Computed values

MgZnO2 (Pmc2₁) with 6.25% Ta substitution for Mg (1.3×10²¹ cm⁻³), ordered alloy, periodic array of neutral dopants, at the undoped r2SCAN lattice, second-lowest competing form, site symmetry m; r2SCAN (remark: not checked against measurements); ΔE vs. the preferred site-symmetry-1 configuration 0.46 eV; average distance from Ta to its nearest neighbors 1.998 Å; min. NN distance of Ta 1.881 Å; longest Ta nearest-neighbor bond length 2.133 Å; magnitude of the Ta off-centring from the lattice site 0.36 Å; spin magnetic moment per dopant atom 1 μB